First-principles data

With PET-OMat-S (machine-learned potential), we obtain for CdZnTe2 in #25 (ε_biax = +2% in the (001) plane, all other strains zero) (remark: without LO-TO splitting) a maximum zone-center phonon frequency (no LO-TO splitting) of 170 cm^-1. Calculations on AgNiP in #139 with r2SCAN meta-GGA yield a V/N of 14.3 Å^3/atom. Calculations on CsRbLiAlH6 in #156 with PBEsol+D3(BJ)+SOC yield a calculated smallest valence-to-conduction band gap at the same k-point of 2.485 eV. Calculations on Rb3Sc3Te4Se2 in C2/m with DFT (PBEsol) yield a hole effective mass (harmonic mean over directions) of 0.307 m₀, an isotropic shear modulus μ (Hill approximation) of 20.63 GPa, a Young's modulus (Voigt–Reuss–Hill average) of 51.63 GPa, a highest Gamma-point phonon wavenumber of the calculated cell of 246.2 cm^-1, an energy of mixing ΔE_mix (reference states: RbScTe2 and RbScSe2, both in space group R-3m) of 12.83 meV/atom and a Poisson's ratio (Voigt–Reuss–Hill average) of 0.251. Calculations on SrMg3S4 in #65 with DFT (PBEsol) yield an εs of 18.9. Calculations on Ta2W4Nb in #166 with DFT (PBEsol) (remark: doubtful: the average over energy may be far from the value at the Fermi level itself, and can even change the other way) yield a density of states within about 0.2 eV of the Fermi energy of 0.552 states/eV per atom. With MS2, we obtain for CsKH2 in R3m a V/N of 26.7 Å^3/atom. With PET-MAD-S 1.6 (machine-learned potential), we obtain for Ti3Al5 in Pmm2 a ΔEf of -0.28 eV atom⁻¹. Calculations on MgScCu in Cmcm with HSE06 hybrid DFT yield a calculated E_gap of 0.00 eV. With DFT (PBEsol), we obtain for AgBS2 in I-42d (-2% biaxial strain in the (001) plane) a strain energy per atom of 4.795 meV/atom and an avg. in-plane stress (+ = tension) of -2.451 GPa. With mBEEF, we obtain for Cd2Fe3Si in R-3m (+2.4% biaxial strain in the (0001) plane) a density of states within about 0.2 eV of the Fermi energy of 0.447 states/eV per atom, a spin polarisation near the Fermi level of -33.90 %, a highest spin moment of any atom of 2.618 μ_B and an avg. in-plane stress (+ = tension) of 4.664 GPa. With DFT (PBEsol), we obtain for Ti2Sn in #65 (remark: without LO-TO splitting) a maximum zone-center phonon frequency (no LO-TO splitting) of 278 cm^-1. With PET-OMat-S (machine-learned potential), we obtain for RuNi3Al4 in Im-3m an isotropic shear modulus μ (Hill approximation) of 79.45 GPa, a Young's modulus (Voigt–Reuss–Hill average) of 206.4 GPa, a C11 of 227.6 GPa, a C12 of 143.3 GPa, a C44 of 121.3 GPa and a Poisson's ratio (Voigt–Reuss–Hill average) of 0.299. Calculations on WSe2O in #123 with DFT (PBEsol) (remark: doubtful: the cell and its end members may not have kept one structure) yield an energy of mixing ΔE_mix (reference states: WO3 and WSe3, both in space group Pm-3m) of -31.92 meV/atom. Calculations on Co2NiMgN in #123 with SCAN yield a magnetic moment of 0.65 μ_B/atom. With r2SCAN meta-GGA, we obtain for BaTl2Te4 in #125 a ΔEf of -0.72 eV atom⁻¹.